Simulation summary

crystal, case, functional, remark, result
interstitial H near the interface of Al2O3 on Si(001), "0.8 Å into the Si from interface 1, the upper (001) face of Si against Al2O3, bonded to 1 O at charge +1, bonded to 1 Si at charge -1", HSE06, one site in one model; one charge is only metastable; its depth differs with its charge; this method missed its lab check, transition level above valence band of Si (+1/0) 1.77 eV; transition level below conduction band of Si (+1/0) -0.64 eV; transition level above valence band of amorphous Al2O3 (+1/0) 3.95 eV; transition level below conduction band of amorphous Al2O3 (+1/0) 1.48 eV
amorphous In-Ga-Zn oxide (In:Ga:Zn = 3:2:1), "In atom (bonded to 6 O; 2.89 Å from the defect) at interstitial H (charge +1; as a hydroxyl; nearest metals Ga at 2.4 Å, Zn at 2.4 Å, Zn at 2.6 Å, In at 2.6 Å and In at 2.7 Å)", LAK on r²SCAN geometries, "such values missed their lab check, which had only other elements; a learned potential made the glass", quadrupole coupling C_Q of ¹¹⁵In 149 MHz
"Si(111), with one OH on each top Si atom", "ordered monolayer of the silanetriol C10H7F17O3Si (O-H* + R-Si(OH)3 → O-Si(OH)2R* + H2O, R = 1H,1H,2H,2H-perfluorodecyl), Γ = 3.13 molecules nm⁻², 2/cell", rev-vdW-DF2, this kind of calculation missed its lab check; such changes were mostly too negative; the silanes aren't cross-linked, "change in work function on coating (the step in the vacuum level, with no band bending) 0.92 eV"
reactant complex of the gas-phase oxidative addition Rh(C2H4)(acac) + H2S → RhH(C2H4)(acac)(SH), singlet; acac: acetylacetonate, ωB97X-D3(BJ), -, S-H distance (bond that the reaction breaks) 1.35 Å; S-H Mayer bond order (bond that the reaction breaks) 0.95; Rh-S distance (bond that the reaction forms) 2.26 Å; Rh-S Mayer bond order (bond that the reaction forms) 0.72; Rh-H distance (bond that the reaction forms) 2.87 Å; Rh-H Mayer bond order (bond that the reaction forms) 0.00
"aqueous cleavage of the Si-O bond of Si(OH)-O at a corner of the cube Si8O12, whose other corners bear H (a cluster model of SiO2) by F⁻", "associative attack at 1 molar etchant, with 3 more water molecules included explicitly", r²SCAN-D4/SMD//B3LYP-D4, this method missed its lab check; the change with temperature is unreliable, "log10 of the Eyring rate per bond in s⁻¹ (80 °C, 1 mol/L of etchant) 2.9"
(110)-oriented tungsten with 7.1 × 10¹⁴ fluorine atoms/cm² added to its bare surface, "recoil ejection of WF from the surface, recoil of 11.99 eV along the outward normal given to the entire WF group with the ligands it shares with neighbours, 10 W–W, 1 W–F and 1 F–W surface bonds, W 1.55 Å beneath the top atom, cell area 0.85 nm², 0 K, one trajectory", r²SCAN molecular dynamics, -, rise of the WF (at 180.44 fs) 3.51 Å; rise of the WF (at 249.09 fs) 4.00 Å
clean Rh(111) single-crystal surface, "ordered monolayer of the thiol C10H5F17S (R-SH → RS* + ½ H2, R = 1H,1H,2H,2H-perfluorodecyl), Γ = 2.68 molecules nm⁻², 1/cell", optB88-vdW on rev-vdW-DF2 geometries, not checked against measurements; noisy by about 0.05 eV, work function of the uncoated surface 5.46 eV
Mg3 cluster on Ag(111), "most stable configuration found, no reaction with the surface", RPBE, the same calculation in r2SCAN+rVV10 missed its lab check, binding energy per atom against isolated adatoms (positive if bound) 0.17 eV; energy to detach one atom as an isolated adatom 0.36 eV; energy per atom relative to the bulk metal 0.27 eV; binding energy per atom against free atoms (positive if bound) 1.06 eV